With MS0, we obtain for CaCo$_2$Ge$_2$ (space group I4/mmm) a density of states within about 0.4 eV of the Fermi level of 0.366 states/eV per atom.
With r2SCAN meta-GGA, we obtain for AuCuIn (space group P$\bar{6}$m2) a density of states within about 0.4 eV of the Fermi level of 0.247 states/eV per atom.
Calculations on In$_4$Ga$_3$P$_5$As$_2$ (space group R3m) with GGA-PBEsol yield a density of states within about 0.4 eV of the Fermi level of 0.448 states/eV per atom.
Calculations on Pt$_5$Cu$_7$ (space group Cm) (-3% biaxial strain in the (001) plane) with vdW-DF-C09 yield a density of states within about 0.4 eV of the Fermi level of 0.598 states/eV per atom.
With GGA-PBEsol, we obtain for Fe$_5$Co$_3$B$_8$ (space group Cm) (remark: doubtful: the average over energy may be far from the value at the Fermi level itself, and can even change the other way) a density of states within about 0.4 eV of the Fermi level of 0.733 states/eV per atom.
Calculations on ZrNbZn$_6$ (space group Cmmm) (P4/mmm order) with GGA-PBEsol yield a density of states within about 0.4 eV of the Fermi level of 0.520 states/eV per atom.
Calculations on TaNb$_3$As$_4$Se$_4$ (space group C2) with r2SCAN+SOC yield a density of states within about 0.4 eV of the Fermi level of 0.540 states/eV per atom.
With SCAN+rVV10, we obtain for Ba$_7$In$_3$O$_2$ (space group Cmmm) a density of states within about 0.4 eV of the Fermi level of 0.566 states/eV per atom.
With r2SCAN meta-GGA, we obtain for Mo$_3$Pt$_{12}$Al (space group P4/mmm) a density of states within about 0.4 eV of the Fermi level of 0.723 states/eV per atom, a spin polarisation near the Fermi level of 44.67 % and a largest spin moment on one atom of 1.817 μB.
Calculations on C10H4Bi2S2 (space group P21/c) with SG4 yield a density of states within about 0.4 eV of the Fermi level of 0.095 states/eV per atom.
Calculations on HfNb$_3$Co$_8$Ru$_4$ (space group Pm$\bar{3}$m) with r2SCAN meta-GGA yield a density of states within about 0.4 eV of the Fermi level of 0.966 states/eV per atom, a spin polarisation near the Fermi level of -3.59 % and a largest spin moment on one atom of 1.876 μB.
With WC, we obtain for Ti$_2$CN (space group P$\bar{3}$m1) (P-3m1 order with 100% unlike pairs) a density of states within about 0.4 eV of the Fermi level of 0.418 states/eV per atom.
Calculations on MgIn$_7$La$_4$Pt$_2$Li$_2$ (space group P1) (-1% biaxial strain in the (001) plane) with GGA-PBEsol yield a density of states within about 0.4 eV of the Fermi level of 0.620 states/eV per atom, an energy relative to the unstrained cell of 1.537 meV/atom and a mean in-plane stress, positive in tension of -1.101 GPa.
With DFT-LDA, we obtain for Zr4NO (space group I41md) (-1% uniaxial strain along [001]) (remark: doubtful: the average over energy may be far from the value at the Fermi level itself, and can even change the other way) a density of states within about 0.4 eV of the Fermi level of 0.510 states/eV per atom.
Calculations on Ti5Pb3 (space group P63/mcm) (+1.2% uniaxial strain along [0001]) with GGA-PBEsol yield a density of states within about 0.4 eV of the Fermi level of 1.060 states/eV per atom, an energy relative to the unstrained cell of 1.407 meV/atom and a uniaxial stress, positive in tension of 2.162 GPa.
With r2SCAN meta-GGA, we obtain for Cd$_5$SnSe$_4$Te$_2$ (space group Pmm2) (on the lattice of Hg5SnSe4Te2) a density of states within about 0.4 eV of the Fermi level of 0.236 states/eV per atom.